According to r²SCAN, ruthenium substituted on a Ti site at the CSL interface between C54-type TiSi2(001) and bcc Ta(110) (one impurity atom per 1.18 nm², supercell of 6:15 surface unit cells, 10.7° in-plane rotation, 1.6% and 0.2% strain applied to tantalum, indexed with a < b < c) (remark: not checked against measurements; an idealized interface, with no sites tried inside the Ta) has a segregation energy at the most stable site, relative to a substitutional site in bulk TiSi2 (negative = favorable segregation) of -0.75 eV.